Calculated properties

tetragonal intermetallic NbRu2RhAl2 [P4mm] by r2SCAN => lattice constant a 3.061 Å, lattice constant c 9.096 Å, density 8.805 g/cm³, mean distance to the nearest neighbour 2.608 Å
PoSbBr [P3m1] by rev-vdW-DF2 => shear modulus (Hill average) 15.01 GPa, Young's modulus (Hill average) 37.98 GPa, elastic constant C11 56.13 GPa, elastic constant C12 15.74 GPa, elastic constant C13 17.49 GPa
Al6NP3As2 [Pm] by PBEsol => volume 19 Å³ per atom
tetragonal As4 Mg2 Si1 Sn1 [I-4], (100) in-plane biaxial strain of -1% by r2SCAN => onset of strong absorption (10 per μm) 2.217 eV, reflectance at 589 nm 35.47 %, refractive index at 589 nm 3.924, extinction coefficient at 589 nm 0.277, refractive index at 193 nm 1.530, extinction coefficient at 193 nm 2.350
tetragonal zirconium niobium antimonide (Zr2NbSb) [P4/mmm] by r2SCAN => volume 21 Å³ per atom
hexagonal scandium copper silver oxide (Sc2CuAgO4) [P-6m2] by MACE-MPA-0 (machine-learned potential) => volume 14 Å³ per atom
orthorhombic C2H3As [Cmc21] by RS-DDH+SOC => calculated smallest direct gap 5.356 eV
rhombohedral intermetallic WRuCoAl9 [R3] by r2SCAN (remark: doubtful: it includes the strain energy of another functional's geometry) => formation energy -0.3 eV per atom
tetragonal cesium lithium zinc telluride (CsLiZnTe2) [I-4m2] by PBEsol => hole mass (harmonic mean over directions) 0.412 m_e, shear modulus (Hill average) 14.66 GPa, Young's modulus (Hill average) 36.15 GPa, elastic constant C11 50.73 GPa, elastic constant C12 8.74 GPa
trigonal Al3 As3 Ga1 Sb1 [P3m1] by r2SCAN => hole mass (harmonic mean over directions) 0.242 m_e
trigonal barium manganese fluoride (BaMn2F6) [P-31m] by MACE-MPA-0 (machine-learned potential) => lowest optical phonon at the zone centre (negative if imaginary) 63.54 cm⁻¹
tetragonal intermetallic CoPd4Sn5 [P4/mmm] by PBEsol => volume 17 Å³ per atom
CdGeO3 [R-3c], at 5 GPa by rSCAN => hole mass (harmonic mean over directions) 1.925 m_e
In5PSb4 [Cmmm] by PET-OMAD-S (machine-learned potential) (remark: without LO-TO splitting) => highest zone-center phonon frequency 187 cm⁻¹
rhombohedral Al1 Hf1 In1 Mg1 O6 [R3] by r2SCAN (remark: doubtful) => hole mass (harmonic mean over directions) 3.045 m_e
GdY2Ag3In3 [Amm2], +1% biaxial strain in the (001) plane by PET-OMat-S (machine-learned potential) => energy relative to the unstrained cell 1.541 meV/atom, mean in-plane stress, positive in tension 1.007 GPa
triclinic Cl12 Re1 Te2 [P-1], ε_[001] = +2.4%, uniaxial by PBEsol+SOC => net magnetic moment 0.2 μB per atom
tetragonal intermetallic FeCo7 [P4/mmm] by rMS-RPBEl (remark: doubtful: it includes the strain energy of another functional's geometry) => energy relative to the Fm-3m structure 5.35 meV/atom
monoclinic vanadium cadmium bromide (VCdBr4) [C2/m], ferromagnetic alignment by DSH => largest spin moment on one atom 2.725 μB
tetragonal intermetallic MoCrIr6 [P4/mmm], ε_[100] = -3%, uniaxial by PBEsol => net magnetic moment 0.2 μB per atom
monoclinic cobalt titanium selenide (CoTi2Se4) [C2/m] by r2SCAN => net magnetic moment 0.2 μB per atom
monoclinic Al4 Cu1 Sb4 Te1 [Cm] by PET-OMAD-S (machine-learned potential) => bulk modulus 51 GPa
Li5PSe [P4/mmm] by PET-OMat-S (machine-learned potential) => bulk modulus 40 GPa
CoNi2InSb [P3m1] by PET-OMat-S (machine-learned potential) => volume 16 Å³ per atom
rhombohedral Al2 Ga5 P4 Sb3 [R3m], (10-10) in-plane biaxial strain of +2.4% by PET-OMAD-S (machine-learned potential) => energy relative to the unstrained cell 9.978 meV/atom, mean in-plane stress, positive in tension 2.759 GPa
trigonal lead tin cadmium sulfide (Pb3SnCd2S6) [P-3m1] by MACE-MPA-0 (machine-learned potential) => bulk modulus 58 GPa
orthorhombic Ba1 Bi4 Pb4 S2 Sr3 [Amm2] by SevenNet-l3i5 (machine-learned potential) => lowest optical phonon at the zone centre (negative if imaginary) -51.26 cm⁻¹
orthorhombic Ag1 Al4 Ni1 Pt1 Rh1 [Pmmm] by PBEsol+DMFT => largest lasting moment of a d shell in the paramagnet 0.044 μB, largest instantaneous moment of a d shell 1.077 μB, mass enhancement of the quasiparticles 1.070
Pd4NiAgIn6 [I4/mmm] by r2SCAN => density of states within about 0.4 eV of the Fermi level 0.292 states/eV per atom, shear modulus (Hill average) 29.60 GPa, Young's modulus (Hill average) 82.15 GPa, elastic constant C11 176.7 GPa, elastic constant C12 75.01 GPa, elastic constant C13 112.2 GPa
triclinic C20 Cl14 N4 [P-1], pressurized to 3 GPa by r2SCAN+D3(BJ) => mean electron effective mass 1.69 electron masses
cubic thallium manganese fluoride [Pm-3m], ε_[001] = +1%, uniaxial by mBJ (remark: doubtful) => mean electron effective mass 0.53 electron masses
VSn [P6/mmm], +2% biaxial strain in the (10-10) plane, other dimensions held by r2SCAN => density of states within about 0.2 eV of the Fermi level 0.788 states/eV per atom, energy relative to the unstrained cell 12.96 meV/atom, mean in-plane stress, positive in tension 5.135 GPa